Crystal & Space group & System & Functional & Remark & Maximum n-type power factor (direction-averaged, from a model fitted to full matrix elements) [μW/(cm K²)] \\
\hline
Ag1 I1 & #186 & - & a model fitted to full electron-phonon transport (PBEsol, on bands fitted to HSE06's, with spin-orbit coupling) & - & 4.7 \\
Se2 W1 & #160 & carriers: electrons & a model fitted to full electron-phonon transport (PBEsol, on bands fitted to HSE06's, with spin-orbit coupling) & - & 110 \\
Rb2Tl2PbO6 & C2/m & - & a model fitted to full electron-phonon transport (PBEsol, on bands fitted to HSE06's) & - & 2.6 \\
c-Zr3N4 & - & carriers: electrons & a model fitted to full electron-phonon transport (PBEsol, on bands fitted to HSE06's, with spin-orbit coupling) & - & 27 \\
tetragonal rutile SnO2 & - & - & a model fitted to full electron-phonon transport (PBEsol, on bands fitted to HSE06's) & - & 4.6 \\
Zn2AsN3 & Cmc21 & carriers: electrons & a model fitted to full electron-phonon transport (PBEsol, on bands fitted to HSE06's) & - & 9.4 \\
Cd1 S1 Se1 Zn1 & #160 & - & a model fitted to full electron-phonon transport (PBEsol, on bands fitted to HSE06's) & - & 4.7 \\
monoclinic InGaO3 & #12 & - & a model fitted to full electron-phonon transport (PBEsol, on bands fitted to HSE06's) & not converged & 4.0 \\
GeS2 & I-42d & carriers: electrons & a model fitted to full electron-phonon transport (PBEsol, on bands fitted to HSE06's, with spin-orbit coupling) & - & 4.6 \\
As1 B2 P1 & #122 & carriers: electrons & a model fitted to full electron-phonon transport (PBEsol, on bands fitted to HSE06's) & - & 120 \\